Simulation summary

We ran GGA-PBEsol on InGa₃Al₃As₇ in R3m and found that its Hill-averaged shear modulus GH is 38.36 GPa, its Young's modulus (Voigt–Reuss–Hill average) is 96.83 GPa, its elastic constant C11 is 125.4 GPa, its elastic constant C12 is 41.80 GPa and its elastic constant C13 is 35.01 GPa.
When Li₈SnGeO₈ in Amm2 (+4.5% [010]/[001] shear strain) is calculated with HSE06 hybrid DFT, the theoretical min. direct gap is 5.040 eV and the median photon energy of the optical transitions is 11.61 eV.